DFT results

| Crystal | Symmetry | System | Method | Result |
|---|---|---|---|---|
| SnZnCu$_2$Se$_3$Te | Cm | As substitutional on Te (As$_\text{Te}$), site fraction 1/4 | r2SCAN | cell parameter a 8.195 Å; cell length b 8.096 Å; c-axis lattice parameter 7.092 Å; mean dopant–neighbour distance over the 4 closest atoms 2.421 Å; volume change per atom -1.562 % |
| AcZnPO | P4/nmm | - | SevenNet-l3i5 (machine-learned potential) | elastic stiffness constant C$_{44}$ 26.33 GPa; Poisson's ratio from the Hill-averaged bulk and shear moduli 0.343; longitudinal wave velocity of the polycrystalline aggregate 4.340 km s⁻¹; isotropic aggregate V$_S$ 2.120 km s⁻¹; θ$_D$ from the mean sound velocity 268.5 K |
| In$_2$Cu$_{17}$ | R$\bar{3}$m | Pb substitutional on In (Pb$_\text{In}$), site fraction 1/4 | PET-OMat-S (machine-learned potential) | energy of substitution 0.43 eV |
| InTi$_4$N$_2$S | P$\bar{6}$m2 | Tl substitutional on In (Tl$_\text{In}$), site fraction 1/4 | r2SCAN | energy of substitution 0.52 eV |
| HgCd$_2$SSe$_2$ | P3m1 | - | PBEsol | formation energy -0.46 eV per atom |
| Sn$_2$ZrS$_2$Se$_4$ | C2/m | - | rVV10 | formation energy -0.66 eV per atom |
| Rh$_3$IrV$_6$ | Amm2 | - | r2SCAN | average volume per atom 13.6 Å^3/atom |
| Al$_2$Cu$_2$Co(110) surface | I4mm | 4.2 Å thick film | HSE06 | net spin moment 0.36 μ_B/atom |
| BiGa$_2$SbO$_8$(010) surface | Cmmm | 10.0 Å thick film | HSE06 | theoretical VBM–CBM gap 2.05 eV |
| Sn$_3$Mg$_4$(100) surface | Immm | 4.9 Å thick film | HSE06 | N(E) within ~0.2 eV of E$_F$ 0.417 states/eV per atom |
| Hf5S8 | R-3m | Se substituting for S (3-fold site), 1 in 16 | PBEsol | energy of substitution 0.50 eV |
| AuZr$_4$C$_2$As | P$\bar{6}$m2 | - | SCAN+rVV10 | N(E) within ~0.4 eV of E$_F$ 0.480 states/eV per atom |
| VNb$_2$Ta$_2$N$_5$ | P$\bar{6}$m2 | neutral N self-interstitial (N$_\text{i}$), calculated in a cell of 40 atoms | PBEsol+DMFT | largest long-lived d-shell local moment in the paramagnetic state 0.179 Bohr magnetons; max. d-shell μ$_{inst}$ 1.724 Bohr magnetons |
| Rh$_8$Ir | I4/mmm | - | r2SCAN | N(E) within ~0.4 eV of E$_F$ 1.263 states/eV per atom |
| Ag6Cu | R-3m | neutral Ag vacancy (site 3 of 3), 28-atom cell | r2SCAN | average outward breathing displacement of the defect's nearest neighbours -0.020 Å; largest host-atom relaxation distance 0.046 Å |
| Zn$_4$Au$_3$Rh$_2$ | P$\bar{3}$m1 | - | r2SCAN+D3(BJ)+SOC | theoretical VBM–CBM gap 0.00 eV |
| SnCuSb$_2$ | I$\bar{4}$2d | neutral Sn vacancy defect (Vac$_\text{Sn}$), calculated in a cell of 32 atoms | EV93 | N(E) within ~0.4 eV of E$_F$ 0.516 states/eV per atom |
| ordered PbS$_{0.2}$Te$_{0.8}$(11$\bar{2}$0) surface | R$\bar{3}$m | 4.5 Å thick film | HSE06 | conduction band minimum below the vacuum level 3.28 eV |
| ordered Sn$_{0.75}$Si$_{0.25}$O$_2$ | P3 | - | PBEsol | effective mass of electrons 0.48 m_0 |
| SnRh$_6$Cr | P4/mmm | - | PBEsol | N(E) within ~0.4 eV of E$_F$ 0.864 states/eV per atom; spin polarization near the Fermi level 12.48 %; largest atomic spin magnetic moment 0.955 Bohr magnetons |
| Mo$_3$NbSe$_6$Te$_2$ | P3m1 | P substitutional on Te (P$_\text{Te}$) (site 1 of 2), site fraction 1/8 | r2SCAN+rVV10 | N(E) within ~0.4 eV of E$_F$ 0.359 states/eV per atom |
| Rb2KCu3As2 | R-3m, no. 166 | neutral antisite Cu on the As sublattice (Cu_As), 32 atoms/cell | r2SCAN | theoretical largest energy gap near the Fermi level 0.896 eV; theoretical E$_{LUMO}$ − E$_{HOMO}$ 0.896 eV |
| Al$_9$TaTi$_2$ | P$\bar{1}$ | Cd substitutional on Al (Cd$_\text{Al}$) (site 3 of 4), site fraction 1/18 | PET-MAD-S 1.6 (machine-learned potential) | energy of substitution 1.39 eV |
| ZnY$_2$DyMg$_3$Si$_2$ | Amm2 | - | PET-OMat-S (machine-learned potential) | arithmetic mean of the Voigt and Reuss shear moduli 43.80 GPa; Young's modulus E in the Hill approximation 108.2 GPa; maximum zone-centre vibrational frequency of the computational cell 294.7 1/cm; Poisson's ratio from the Hill-averaged bulk and shear moduli 0.235; longitudinal wave velocity of the polycrystalline aggregate 5.267 km s⁻¹; isotropic aggregate V$_S$ 3.100 km s⁻¹ |